Calculated properties

When a Mo interstitial in tetragonal Gd2Mo3O12 is calculated with r²SCAN, the excess volume of the cell with one added Mo atom over the pristine cell is -5.5 Å³ and the change in total magnetization of the cell upon insertion of one Mo atom is 4 μB.